First-principles data

[r²SCAN+rVV10] RbTbTe3Zn [Cmcm]: hole effective mass along [100] = 0.18 m_e, m_h* (∥ c) = 1.6 m_e, m_h* along b = 1.9 m_e
[r²SCAN] GaNOZn [Pca21]: m_h* (∥ c) = 1.0 m_e, hole effective mass along [100] = 1.1 m_e, m_h* along b = 3.3 m_e
[r²SCAN] In3Na4O8Ru [R-3m]: hole effective mass in the ab plane = 3.3 m_e, m_h* (∥ c) = 29 m_e
[r²SCAN+rVV10] HgS4SnTl2 [I-42m]: hole effective mass in the ab plane = 0.48 m_e, m_h* (∥ c) = 1.6 m_e
[r²SCAN+rVV10] CeK2Se3 [C2/m]: hole effective mass along [100] = 3.2 m_e, m_h* along b = 3.8 m_e, hole effective mass perpendicular to the ab plane = 11 m_e
[r²SCAN+rVV10] NaLiYCl5 [C2/c]: hole mass m_h at 8 degrees from [10−1] = 3.7 m_e, m_h* along b = 5.0 m_e, hole mass m_h at 17 degrees from [101] = 5.7 m_e
[r²SCAN] AlO6ScZn3 [R3m]: hole effective mass in the ab plane = 1.6 m_e
[r²SCAN] ErHo5N6 [C2/m]: m_h* along b = 0.47 m_e, hole mass m_h (⊥ to that direction) = 0.46 m_e
[r²SCAN] BiDyNa2S4 [P2/m]: effective mass of holes at 6° to the a-axis = 0.30 m_e, m_h* along b = 1.6 m_e, hole effective mass at 6° from the c* axis = 1.7 m_e
[r²SCAN+rVV10] S4SnTl2Zn [I-42m]: hole effective mass in the ab plane = 0.45 m_e, m_h* (∥ c) = 3.4 m_e
[r²SCAN] Ag2F5 [P-1]: hole mass m_h at 17 degrees from [111] = 1.4 m_e, hole mass m_h at 9 degrees from [1−10] = 4.9 m_e, hole mass m_h at 23 degrees from [11−1] = 6.7 m_e
[r²SCAN+U] CrLi4MoO6 [C2]: m_h* along b = 8.4 m_e, m_h* (20° from a*) = 29 m_e